SrFe<sub>2</sub>O<sub>4</sub> in P2<sub>1</sub>/c, (100) facet / r²SCAN / VBM depth below vacuum: 4.06 eV
Mg<sub>6</sub>GeN<sub>2</sub>Se in Fm-3m, (110) facet / r²SCAN / VBM depth below vacuum: 3.23 eV
monoclinic YNbO<sub>4</sub>, (010) facet / r²SCAN / VBM depth below vacuum: 7.76 eV
MgCd<sub>2</sub>ZnAs<sub>4</sub> in P2<sub>1</sub>, (001) facet / r²SCAN / VBM depth below vacuum: 4.74 eV